Calculated properties

Formula  Space group  System  Theory  Remark  Result
Dy2MgSe4  Fd-3m  neutral Se vacancy  r2SCAN meta-GGA  4f moments left out  total magnetic moment difference (cell with one vacancy minus perfect cell) 0.00 Bohr magnetons
Ti6ZnSn  P-6m2  -  r2SCAN meta-GGA  -  B_0 109 GPa
NiIrSi2  Pmc2_1  -  r2SCAN meta-GGA  -  B_0 202 GPa
BaGaF5  P2_12_12_1  -  r2SCAN meta-GGA  -  total magnetic moment per atom 0.00 μ_B/atom
V5SiC2  Immm  (013) surface  r2SCAN meta-GGA  -  E_vac − E_F 3.83 eV
alpha-Si3N4  -  -  r2SCAN+rVV10  -  total magnetic moment per atom 0.00 μ_B/atom
MoSeS  P-3m1  (0001) surface  r2SCAN+rVV10  edges about 0.8 eV deeper on a face of like energy  electron affinity E_ea calculated with a semilocal XC functional 3.93 eV; E_vac − E_VBM (semilocal DFT) 4.53 eV
Tl16Hg7TaTe16  P1  -  r2SCAN+rVV10  -  average volume per atom 33.4 Å³/atom